compound; space group; case; theory; remark; result
VZnLa2O6; #148; neutral lanthanum vacancy defect (Va(La)), 30 atoms/cell; r²SCAN+rVV10; -; "total magnetization of the cell 0.000 μ_B; largest local spin magnetic moment μ_spin 0.000 μ_B"
MnBa2As2O8; #2; neutral oxygen vacancy defect (VO) (site 2 of 4), 26 atoms/cell; GGA-PBEsol; -; "total magnetization of the cell 10 μ_B; largest local spin magnetic moment μ_spin 4.134 μ_B"
ScPS4; -; Pb substituting for Sc in a sheet, 1 in 6; optPBE-vdW; -; "total magnetization of the cell 1 μ_B; largest local spin magnetic moment μ_spin 0.130 μ_B"
lanthanum oxyorthosilicate; #14; substitutional bismuth impurity at the silicon site (BiSi), substituted fraction x = 1/4; vdW-DF-C09; -; "total magnetization of the cell 1 μ_B; largest local spin magnetic moment μ_spin 0.341 μ_B"
AuRb4I2Cl; #10; neutral iodine vacancy defect (VI) (site 2 of 2), 32 atoms/cell; MS-B86bl; -; "total magnetization of the cell 1.002 μ_B; largest local spin magnetic moment μ_spin 0.008 μ_B"
sodium hexatitanate; #2; substitutional tantalum impurity at the titanium site (TaTi) (site 2 of 3), substituted fraction x = 1/12; r²SCAN+D3(BJ)-ATM; -; "total magnetization of the cell 1 μ_B; largest local spin magnetic moment μ_spin 0.160 μ_B"
InCuCoSc; #216; neutral indium-on-copper antisite defect (InCu), 32 atoms/cell; GGA-PBEsol; doubtful; total magnetization of the cell 1.811 μ_B
Ruddlesden–Popper Ti2Sr3O7; -; substitutional tungsten impurity at the titanium site (WTi), substituted fraction x = 1/4; GGA-PBEsol; doubtful: the moment doesn't fit the electron count, so bands are partly filled on this k-mesh; "total magnetization of the cell 0.587 μ_B; largest local spin magnetic moment μ_spin 0.218 μ_B"
BiLaO4; #14; substitutional fluorine impurity at the oxygen site (FO) (site 4 of 4), substituted fraction x = 1/16; GGA-PBEsol; doubtful; "total magnetization of the cell 0.389 μ_B; largest local spin magnetic moment μ_spin 0.050 μ_B"
C3N; Cmmm; neutral C-on-N antisite, 32-atom cell; r²SCAN+D4; doubtful: the moment doesn't fit the electron count, so bands are partly filled on this k-mesh; "total magnetization of the cell 0.556 μ_B; largest local spin magnetic moment μ_spin 0.105 μ_B"
TaOCl2Br; #12; neutral oxygen vacancy defect (VO), 30 atoms/cell; vdW-DF2; doubtful: the moment doesn't fit the electron count, so bands are partly filled on this k-mesh; "total magnetization of the cell 1.306 μ_B; largest local spin magnetic moment μ_spin 0.359 μ_B"
Ga5NbSe9; #1; large pair separation; r²SCAN; -; "total magnetization of the cell 4 μ_B; largest local spin magnetic moment μ_spin 1.231 μ_B; defect–defect interaction energy (negative if attractive) -0.030 eV"
VSr3Si2O8; #164; neutral silicon vacancy defect (Va(Si)), 42 atoms/cell; BEEF-vdW; -; "total magnetization of the cell 4.999 μ_B; largest local spin magnetic moment μ_spin 1.532 μ_B"
AgYS2; #10; substitutional mercury impurity at the silver site (HgAg), substituted fraction x = 1/8; WC; doubtful; "total magnetization of the cell 0.000 μ_B; largest local spin magnetic moment μ_spin 0.000 μ_B"
thiospinel MnSc2S4; -; neutral scandium vacancy defect (VSc), 28 atoms/cell; r²SCAN+rVV10; not the ground state; "total magnetization of the cell 17 μ_B; largest local spin magnetic moment μ_spin 4.234 μ_B"
Al3In4PAs6; #160; substitutional titanium impurity at the indium site (TiIn) (site 1 of 4), substituted fraction x = 1/12; DFT-LDA; -; "total magnetization of the cell 0.958 μ_B; largest local spin magnetic moment μ_spin 0.782 μ_B"